yttrium scandate (Imma) by DFT (PBE) (remark: doubtful: it includes the strain energy of another functional's geometry) → energy relative to the R-3c structure -29.31 meV/atom
LN (C2/m) by SevenNet-0 (machine-learned potential) → energy relative to the R-3c structure 25.37 meV/atom